First-principles data

[DD-PBE0 on HSE06 geometries] hexagonal gallium nitride, complex formed by a Li interstitial and a Li-for-Ga substitution, charge 0, spin 1/2, about Cs symmetry, nucleus: N with 3 Ga at 1.94 to 1.97 Å and 1 Li at 1.96 Å, with the most spin: isotropic ¹⁴N hyperfine coupling a = 23.0 MHz, axial ¹⁴N hyperfine coupling b (A∥ = a + 2b) = 33.3 MHz, quadrupole coupling eQVzz/h of ¹⁴N = 3.74 MHz, net spin on the atom (in its Voronoi cell) = 0.698 electrons